Calculated properties

Neutral gallium on the aluminum site (Ga_Al) (site 6 of 7) in ordered Ga0.125Al0.875As0.5Sb0.5 [R3m, rhombohedral] (48-atom simulation cell) was studied in DFT-r2SCAN, where its average outward breathing displacement of the defect's nearest neighbours equals -0.011 Å and its largest displacement of a host atom equals 0.020 Å.
Substitutional gallium on the zinc site (Ga_Zn) in ordered Mg0.25Cd0.25Zn0.5Te [Amm2, orthorhombic] (1/8 substitution) was studied in DFT-r2SCAN, where its calculated largest gap near EF equals 1.148 eV and its calculated highest occupied to lowest unoccupied eigenvalue gap equals 0.000 eV.
a (001)-oriented monoclinic wolframite-type CuWO4 surface (d_slab = 7.5 Å) was studied in MACE-MPA-0 (machine-learned potential) (remark: not the ground state), where its surface energy γ equals 0.75 J/m2.
Within DFT-HSE06, a (11-20)-oriented N4 Nb1 Ta2 Zr1 surface [P-6m2, hexagonal] (d_slab = 4.5 Å) is found to have a calculated band gap of 0.00 eV.
Within DFT-HSE06, neutral tungsten on the zirconium site (W_Zr) (site 3 of 3) in Al2 C4 W3 Zr3 [P3m1, trigonal] (48-atom simulation cell) is found to have an electronic density of states near the Fermi level (within about 0.4 eV) of 0.333 states/eV per atom.
Within DFT-r2SCAN, the (010) surface of Fe5Ni [C2/m] (14.6 Å film) (remark: not the ground state) is found to have an electronic density of states near the Fermi level (within about 0.2 eV) of 0.780 states/eV per atom, a spin polarization near EF of -63.67 % and a largest local magnetic moment (spin contribution) of 3.048 μB.
a (11-20)-oriented As2 B4 P1 Sb1 surface [R3m, rhombohedral] (d_slab = 3.4 Å) was studied in r²SCAN+rVV10, where its calculated band gap equals 1.45 eV.
The (11-20) surface of VMo3Ga2C2 [P3m1] (7.5 Å film) was studied in DFT-r2SCAN, where its vacuum work function equals 4.00 eV.
A neutral Mo vacancy in W3MoC4 [P-6m2] (32-atom cell, from the pure elements) was studied in DFT-HSE06 (remark: doubtful: it includes the strain energy of another functional's geometry), where its formation enthalpy equals 6.99 eV.
Within DFT-HSE06, neutral interstitial lithium (Li_i) in ordered SrAuP0.5As0.5 [P-6m2, hexagonal] (24-atom simulation cell) is found to have a calculated highest occupied to lowest unoccupied eigenvalue gap of 0.000 eV.
Within DFT-r2SCAN, substitutional aluminum on the gallium site (Al_Ga) (site 2 of 3) in Ga8 Mg2 Ni1 [Cmmm, orthorhombic] (1/24 substitution) is found to have a unit-cell parameter a of 5.853 Å, a lattice constant b of 5.852 Å, a cell length c of 10.75 Å, a mean dopant–neighbour distance over the 12 closest atoms of 2.889 Å and a change in average atomic volume of -0.232 %.
Within DFT-PBEsol, Rb2 Se2 Te1 [Cmc21, orthorhombic] is found to have a directionally averaged hole effective mass (harmonic mean) of 0.492 m_e, a shear modulus (VRH average) of 11.85 GPa, a modulus of elasticity (Hill average) of 29.39 GPa, a νH of 0.239, a speed of sound (longitudinal, polycrystalline) of 2.753 km s⁻¹ and a transverse elastic wave velocity in the polycrystal of 1.611 km s⁻¹.
a (100)-oriented Br2 H1 K1 surface [I4/mcm, tetragonal] (d_slab = 10.9 Å) was studied in DFT-r2SCAN, where its surface energy γ equals 0.14 J/m2.
The (100) surface of SrCuCrAs2 [I-4m2] (8.0 Å film) was studied in DFT-r2SCAN, where its magnetic moment equals 0.60 μB per atom.
Substitutional copper on the gold site (Cu_Au) (5-fold site) in Ag1 Au3 Ga4 Sr2 [C222, orthorhombic] (1/9 substitution) was studied in DFT-PBEsol, where its electronic density of states near the Fermi level (within about 0.4 eV) equals 0.451 states/eV per atom.
Within DFT (LDA), Cu substituting for Hg in HgO [C2/c] (1 in 18) is found to have a calculated highest occupied to lowest unoccupied eigenvalue gap of 0.000 eV.
Within DFT-r2SCAN, Fe1 Zn1 Zr2 [Cmmm, orthorhombic] is found to have a unit-cell parameter a of 4.648 Å, a lattice constant b of 4.645 Å, a cell length c of 6.511 Å, a theoretical density of 7.175 g/cm³, an average nearest-neighbor distance of 2.811 Å and a mean Zr–neighbor distance (12 nearest neighbors) of 2.969 Å.
ordered MgAl1.5Ga0.5O4 [R-3m, rhombohedral] was studied in SevenNet-l3i5 (machine-learned potential), where its shear modulus (VRH average) equals 88.14 GPa, its modulus of elasticity (Hill average) equals 226.8 GPa, its max. Γ phonon freq. (computed cell) equals 708.5 cm^-1, its mixing enthalpy with respect to Fd-3m MgAl2O4 and Fd-3m MgGa2O4 equals 6.859 meV atom⁻¹, its νH equals 0.286 and its speed of sound (longitudinal, polycrystalline) equals 8.713 km s⁻¹.
Gd2 O7 Si2 [C2/m, monoclinic] was studied in DFT-r2SCAN, where its largest local magnetic moment (spin contribution) equals 6.921 μB.
Within EAM (force field), Cu1 Mo1 Ti1 [P4/nmm, tetragonal] is found to have a lowest zone-center optical phonon frequency (negative if imaginary) of 107.2 cm^-1.
Within DFT-r2SCAN, a neutral phosphorus vacancy (V_P) (site 3 of 3) in In4 N1 P3 [P3m1, trigonal] (32-atom simulation cell) is found to have an average outward breathing displacement of the defect's nearest neighbours of -0.091 Å and a largest displacement of a host atom of 0.228 Å.
Within MS-PBEl, Ag1 In1 S4 Sb1 [Imma, orthorhombic] is found to have an electronic density of states near the Fermi level (within about 0.4 eV) of 0.318 states/eV per atom.
Within DFT-r2SCAN, substitutional hafnium on the titanium site (Hf_Ti) in Bi4 Ti1 [C2/c, monoclinic] (1/6 substitution) is found to have an electronic density of states near the Fermi level (within about 0.4 eV) of 0.605 states/eV per atom.
Neutral tellurium on the selenium site (Te_Se) (site 4 of 4) in Pt3 S1 Se4 Te1 [P3m1, trigonal] (36-atom supercell, referenced to the pure elements) was studied in rev-vdW-DF2 (remark: doubtful: it includes the strain energy of another functional's geometry), where its formation enthalpy equals 0.24 eV.
Ag3 Ca4 Mg1 Sr4 [P1, triclinic] was studied in DFT-r2SCAN, where its ΔEf equals -0.15 eV per atom.
Substitutional tellurium on the phosphorus site (Te_P) (9-fold site) in Ir1 P1 Ti1 [P31m, trigonal] (1/9 substitution) was studied in DFT (LDA) (remark: doubtful: it includes the strain energy of another functional's geometry), where its substitution energy equals 3.40 eV.
Within DFT-HSE06, neutral tellurium on the mercury site (Te_Hg) (site 2 of 4) in Hg6 Se1 Te5 [P2, monoclinic] (24-atom simulation cell) is found to have a calculated largest gap near EF of 0.325 eV and a calculated highest occupied to lowest unoccupied eigenvalue gap of 0.000 eV.
The (100) surface of Ti4Ta4W3 [C2/m] (14.4 Å film) was studied in DFT-r2SCAN, where its surface energy γ equals 2.22 J/m2.
a (100)-oriented Cd5 Hg1 Te6 surface [C2, monoclinic] (d_slab = 6.9 Å) was studied in DFT-r2SCAN, where its surface energy γ equals 0.29 J/m2.
Al1 Mo1 Ni2 [P4/mmm, tetragonal] was studied in MACE-MPA-0 (machine-learned potential) (remark: without LO-TO splitting), where its top zone-centre optical mode equals 286 cm^-1.
Within DFT-r2SCAN, Bi3 Ca6 N2 Sb1 Sc2 [C2, monoclinic] is found to have a ΔEf of -1.29 eV per atom.
Within DFT-PBEsol, a (100)-oriented Au1 Cu1 Sn1 surface [I4/mmm, tetragonal] (d_slab = 6.1 Å) is found to have a surface energy γ of 0.96 J/m2.